Simulation summary

interstitial O in amorphous InGaZnO4 of low density (4.75 g/cm³), at a site where it rests at charge 0 as a peroxide ion, with O bonded to Ga at 1.91 Å, Zn at 2.03 Å, and O bonded to Ga at 1.89 Å, Zn at 2.20 Å by HSE06 (remark: a learned potential made the glass; not checked against measurements, and a related check on crystals missed; a single hole may be bound too weakly; one site in one model; a lower form of another sort isn't counted) → (−1/0) CTL below the CBM 0.51 eV, (−2/−1) CTL below the CBM 1.47 eV, (−1/0) CTL above the VBM 2.20 eV, (−2/−1) CTL above the VBM 1.24 eV